First-principles data

Calculations on a neutral Ca vacancy in Ba2SrCaO4 (P2/m) (32-atom cell, from the pure elements) with HSE (remark: doubtful: it includes the strain energy of another functional's geometry) yield a defect formation energy of 8.22 eV.
With LDA, we obtain for a neutral Cu antisite on the Zr site in ZrCu4Zn (F-43m) (24-site supercell, all Δμ = 0 relative to the elemental phases) a defect formation energy of 1.93 eV.